Cu [Fm-3m], magnesium as a solute on the (111) face, unreconstructed, with the A step (close-packed, with a square microfacet), on the vicinal (557) surface with terraces 12.4 Å wide, one Mg per 7.6 Å of step, with Mg as an adatom on the terrace, in an hcp hollow by DFT (PBEsol) (remark: converged only to about 0.04 eV) -> WF shift vs. the pristine surface -0.76 eV